At the WC level, a neutral V(Ge) center (site 2 of 2) in ordered Ge1.5Si1.5N4 [No. 5] (calculated in a cell of 28 atoms) shows a net spin moment of the cell of 4 μB and a largest spin moment on one atom of 0.581 μB.

At the HSE03 level, a Ga(Si) center in 3C-SiC [No. 216] (substituted fraction x = 1/27) (remark: doubtful) shows a net spin moment of the cell of 0.250 μB and a largest spin moment on one atom of 0.023 μB.

At the r2SCAN+D3(BJ)-ATM level, a neutral V(Al) center (site 1 of 2) in Al2TaNbN4O2 [No. 1] (calculated in a cell of 30 atoms) shows a net spin moment of the cell of 3 μB and a largest spin moment on one atom of 0.646 μB.

At the r2SCAN+rVV10 level, a neutral V(Sb) center in tetragonal double perovskite Sr2GaSbO6 (calculated in a cell of 40 atoms) shows a net spin moment of the cell of 5 μB and a largest spin moment on one atom of 0.679 μB.

At the r2SCAN+rVV10 level, a Hg(Ga) center (site 2 of 4) in InGa4AlSb6 [No. 156] (substituted fraction x = 1/12) (remark: doubtful) shows a net spin moment of the cell of 0.000 μB and a largest spin moment on one atom of 0.000 μB.

According to HSEsol, a Cd(In) center in wurtzite InN [No. 186] (substituted fraction x = 1/18) (remark: doubtful) has a net spin moment of the cell of 3 μB.

According to LAK, a P(O) center (next to 2 Si and 1 Ti) in TiGeSi2O8 [No. 71] (substituted fraction x = 1/24) has a net spin moment of the cell of 1 μB and a largest spin moment on one atom of 0.398 μB.

According to r2SCAN+D4, a neutral Ga vacancy in Ga3AlN4 [P-43m] (32-atom cell) has a net spin moment of the cell of 3 μB and a largest spin moment on one atom of 0.473 μB.

According to revPBE+D3(BJ), a N(O) center (2-fold site) in Li2PbMgP2O8 [No. 147] (x_N = 4.17%) has a net spin moment of the cell of 1 μB and a largest spin moment on one atom of 0.520 μB.

According to GGA-PBEsol, a Ge(P) center (next to 2 Al and 2 In) in InGaAlP3 [No. 44] (substituted fraction x = 1/15) (remark: doubtful) has a net spin moment of the cell of 0.426 μB and a largest spin moment on one atom of 0.047 μB.

According to GGA-PBE, a neutral V(Ge) center in ordered Ge0.5Si0.5O2 [No. 65] (24-atom simulation cell, +1.6% equibiaxial strain parallel to (001), a {001} plane of the underlying tetragonal lattice) (remark: doubtful: the moment doesn't fit the electron count, so bands are partly filled on this k-mesh) has a net spin moment of the cell of 3.646 μB and a largest spin moment on one atom of 0.490 μB.

According to LDA, an Ag(Si) center in HfSiO4 [No. 216] (substituted fraction x = 1/4) has a net spin moment of the cell of 1 μB and a largest spin moment on one atom of 0.203 μB.

According to mBJ, a Pb(Ga) center in ordered Ga0.5Al1.5O3 [No. 146] (substituted fraction x = 1/4) has a net spin moment of the cell of 1 μB and a largest spin moment on one atom of 0.261 μB.

According to LDA, a neutral H(i) center in MgV2O6 [No. 12] (calculated in a cell of 27 atoms) has a net spin moment of the cell of 1 μB and a largest spin moment on one atom of 0.903 μB.

According to GGA-PBE, a neutral V(N) center (site 5 of 8) in ordered Si2.5Ge0.5N4 [No. 6] (calculated in a cell of 28 atoms) (remark: doubtful) has a net spin moment of the cell of 0.484 μB and a largest spin moment on one atom of 0.069 μB.

According to r²SCAN, a neutral V(Cl) center (next to 4 K and 2 Na) in ordered Na0.5K0.5Cl [No. 123] (calculated in a cell of 32 atoms) has a net spin moment of the cell of 1.004 μB and a largest spin moment on one atom of 0.013 μB.

At the GGA-PBEsol level, a neutral V(F) center in Li4NF [No. 88] (calculated in a cell of 24 atoms) shows a net spin moment of the cell of 0.958 μB and a largest spin moment on one atom of 0.040 μB.

At the GGA-PBEsol level, a neutral V(Sb) center in In2AlSbAs2 [No. 156] (calculated in a cell of 24 atoms) (remark: doubtful: the moment doesn't fit the electron count, so bands are partly filled on this k-mesh) shows a net spin moment of the cell of 0.666 μB and a largest spin moment on one atom of 0.065 μB.

At the GGA-PBE level, a neutral V(Ga) center in Ga2S2Te [No. 109] (calculated in a cell of 30 atoms) (remark: doubtful) shows a net spin moment of the cell of 0.111 μB and a largest spin moment on one atom of 0.025 μB.

At the vdW-DF-cx level, a S(N) center in AgNO2 [No. 44] (substituted fraction x = 1/8) shows a net spin moment of the cell of 0.999 μB and a largest spin moment on one atom of 0.265 μB.

At the LDA level, Ga3Al9O16N2 [P1] (close pair) shows a net spin moment of the cell of 2 μB and a largest spin moment on one atom of 0.965 μB.

According to LDA, a Pb(Bi) center (site 2 of 2) in Bi2O2BrCl [No. 74] (substituted fraction x = 1/8) (remark: doubtful: the moment doesn't fit the electron count, so bands are partly filled on this k-mesh) has a net spin moment of the cell of 0.792 μB and a largest spin moment on one atom of 0.139 μB.

According to LDA, a neutral Te-on-Sc antisite in Sc2Ge2Te5 [P-3m1] (36-atom cell) (remark: doubtful) has a net spin moment of the cell of 0.164 μB and a largest spin moment on one atom of 0.057 μB.

According to AM05, a Bi(Si) center (site 2 of 2) in SiO2 [No. 119] (x_Bi = 20%) has a net spin moment of the cell of 1 μB and a largest spin moment on one atom of 0.232 μB.